clean (-111) surface of monoclinic ZrO2, ordered monolayer of the phosphonic acid C11H23O3P (R-PO(OH)2 → RPO3H* + H*, R = undec-10-enyl, H* on a surface anion), 4.51 molecules per square nanometre, with 2 in the computational cell by optB88-vdW on rev-vdW-DF2 geometries (remark: not checked against measurements; a proton has passed between the heads, so the equation gives their average form) => energy change per molecule on reaction of the gas with the uncoated surface (negative if energy is released) -3.61 eV
bare tetragonal SrTiO3(001), SrO-ended, ordered monolayer of the phosphonic acid C4H11O3P (R-PO(OH)2 → RPO3H* + H*, R = butyl, H* on a surface anion), 2.2 molecules per square nanometre, with 2 in the computational cell by optB88-vdW on rev-vdW-DF2 geometries (remark: not checked against measurements; protons moved, so the layer isn't quite the equation's product; includes a rearrangement of the surface) => energy change per molecule on reaction of the gas with the uncoated surface (negative if energy is released) -3.97 eV
clean GaN(10-10), ordered monolayer of the phosphonic acid C11H25O3P (R-PO(OH)2 → RPO3H* + H*, R = undecyl, H* on a surface anion), 3.04 molecules per square nanometre, with 1 in the computational cell by rev-vdW-DF2 (remark: not checked against measurements; protons moved, so the layer isn't quite the equation's product) => energy change per molecule on reaction of the gas with the uncoated surface (negative if energy is released) -5.93 eV, energy change per unit area on reaction of the gas with the uncoated surface (negative if energy is released) -18.0 eV/nm²
hydroxyl-covered (0001) plane of α-phase Al2O3 with 15.3 × 10¹⁴ bridging OH groups per cm², ordered monolayer of the aminosilane C15H33NSi (O-H* + R-SiMe2(NMe2) → O-SiMe2R* + HNMe2, R = undec-10-enyl), 2.04 molecules per square nanometre, with 2 in the computational cell by optB88-vdW on rev-vdW-DF2 geometries (remark: not checked against measurements) => energy change per molecule on reaction of the gas with the uncoated surface (negative if energy is released) -1.43 eV
clean β-Ga2O3(010) slab, ordered monolayer of the thiol C12H26S (R-SH → RS* + H*, R = dodecyl, H* on a surface anion), 1.46 molecules per square nanometre, with 1 in the computational cell by rev-vdW-DF2 (remark: not checked against measurements; the uncoated surface has a lower, rebuilt form) => energy change per molecule on reaction of the gas with the uncoated surface (negative if energy is released) -3.69 eV, energy change per unit area on reaction of the gas with the uncoated surface (negative if energy is released) -5.4 eV/nm²
clean (001) surface of monoclinic HfO2, ordered monolayer of the thiol C6H5F9S (R-SH → RS* + H*, R = 1H,1H,2H,2H-perfluorohexyl, H* on a surface anion), 2.53 molecules per square nanometre, with 2 in the computational cell by BEEF-vdW on rev-vdW-DF2 geometries (remark: not checked against measurements; the surface may rebuild to a lower form) => energy change per molecule on reaction of the gas with the uncoated surface (negative if energy is released) -1.62 eV
clean Ta(110), ordered monolayer of the carboxylic acid C13H26O2 (R-COOH → RCOO* + ½ H2, R = dodecyl), 5.21 molecules per square nanometre, with 2 in the computational cell by rev-vdW-DF2 (remark: not checked against measurements; a carboxylate has bent over, and binds through its carbon too) => energy change per molecule on reaction of the gas with the uncoated surface (negative if energy is released) -4.06 eV, energy change per unit area on reaction of the gas with the uncoated surface (negative if energy is released) -21.2 eV/nm²
bare Au(111), ordered monolayer of the alcohol C10H5F17O (R-OH → RO* + ½ H2, R = 1H,1H,2H,2H-perfluorodecyl), 3.43 molecules per nm², 1 per cell by optB88-vdW on rev-vdW-DF2 geometries (remark: not checked against measurements; without the herringbone reconstruction) => energy change per molecule on reaction of the gas with the uncoated surface (negative if energy is released) -0.33 eV
rutile SnO2, clean (110) surface, ordered monolayer of the carboxylic acid C12H25NO2 (R-COOH → RCOO* + H*, R = 11-aminoundecyl, H* on a surface anion), 4.66 molecules per square nanometre, with 2 in the computational cell by r2SCAN+rVV10 on rev-vdW-DF2 geometries (remark: not checked against measurements; sensitive to the slab's thickness; not every molecule is bonded to the surface; protons moved, so the layer isn't quite the equation's product) => energy change per molecule on reaction of the gas with the uncoated surface (negative if energy is released) -3.04 eV
clean RuAl(110), ordered monolayer of the alkyne C20H38 (R-C≡CH → RCC* + ½ H2, R = octadecyl), 5.32 molecules per square nanometre, with 2 in the computational cell by rev-vdW-DF2 (remark: not checked against measurements; r2SCAN+rVV10's magnetism here may be an artefact) => energy change per molecule on reaction of the gas with the uncoated surface (negative if energy is released) -3.53 eV, energy change per unit area on reaction of the gas with the uncoated surface (negative if energy is released) -18.8 eV/nm², substrate work function before coating 4.96 eV